r²SCAN predicts that a neutral Cu vacancy (V_Cu) in Mg2IrCu3 (space group R-3m) (24-atom cell, from the pure elements) has a defect formation enthalpy ΔHf of 1.21 eV.
AM05 gives Mg substituting for Ag in WPt6Ag (space group P4/mmm) (1 in 4) a DOS within ~0.4 eV of EF of 0.661 states/eV per atom.
HSE gives a neutral Na vacancy (V_Na) in CsNa2Bi (space group R-3m) (32-atom cell) (remark: doubtful) a total spin moment ms of the cell of 0.000 μB and a largest local magnetic moment (spin contribution) of 0.000 μB.
HSE predicts that HfPdCu (space group I4mm) (remark: doubtful: it includes the strain energy of another functional's geometry) has a formation energy from the elements of -0.62 eV atom⁻¹.
DD-RSH-CAM gives Cu2CdGeS3Te (space group Cm) a computed largest gap near EF of 1.445 eV and a computed HOMO-LUMO energy gap ΔEHL of 1.445 eV.
r²SCAN predicts that Au4Cu2LiZn2 (space group C2/m) has an avg. distance from Zn to its 12 NNs of 2.779 Å and an avg. distance from Li to its 12 NNs of 2.721 Å.
PET-OMat-S (machine-learned potential) predicts that Cs2AgCl7 (space group I4/mmm) has a bulk modulus of 11 GPa.
GGA-PBEsol predicts that Ca2Ag3AuGe2S4Se4 (space group P2) (remark: doubtful: it relaxed to a cell whose proportions differ from the given one's by over 8%) has a volume of 22.9 Å³/atom.
SOGGA gives a neutral Mo vacancy (V_Mo) (site 1 of 2) in ordered W0.2Mo0.8N (space group P-6m2) (40-atom cell) (remark: doubtful: the cells may differ in a second way, such as a distortion that only some of them made, so their differences needn't come from the stated change) a DOS within ~0.4 eV of EF of 0.452 states/eV per atom.
GGA-PBEsol gives a (110) film of Fe3PtNi2 (about 7 Å thick (on the ordered crystal's own axes), with Ru for the outermost Fe) a DOS within ~0.2 eV of EF of 1.414 states/eV per atom, a DOS spin polarization near EF of 12.62 % and a largest local magnetic moment (spin contribution) of 2.698 μB.
r²SCAN gives the (001) face of NiFe2Se4 (space group C2/m) (10.4 Å film) (remark: doubtful) a workfunction of 5.46 eV.
HSE gives Re substituting for Mo (Re_Mo) in ordered W0.5Mo0.5RhCo2 (space group Amm2) (1 in 4) a DOS within ~0.4 eV of EF of 0.403 states/eV per atom, a DOS spin polarization near EF of 6.02 %, a total spin moment ms of the cell of 18.73 μB and a largest local magnetic moment (spin contribution) of 1.688 μB.
r2SCAN+D4 gives the (100) face of ordered Mg0.4Cd0.6S (space group Imm2) (8.1 Å film) an E_vac − E_VBM of 6.48 eV.
GGA-PBEsol gives TiVCrMn (space group F-43m) a volume of 12.3 Å³/atom.
r²SCAN gives MnRuCoSi (space group F-43m) a computed Eg of 0.00 eV.
MS-PBEl predicts that a sheet of ZrSnSe4 (space group Cmc21) (2 layers) has an electron affinity (EA) of 4.05 eV.